DFT results

At the ωB97M-V/SMD//B3LYP-D4 level, SiF$_3$–OSiH$_3$ + H2O (aqueous Si–O cleavage assisted by H$_2$SO$_4$, SiO$_2$ cluster model) (3 more waters included explicitly, 1 mol dm⁻³ etchant with its components already associated, proceeds associatively) (remark: this method missed its lab check; no saddle was found, so a constrained structure stands in for it) shows an E$_{el}$(TS4, Si–O cleavage) − E$_{el}$(separated reactants) of -11.1 kJ/mol.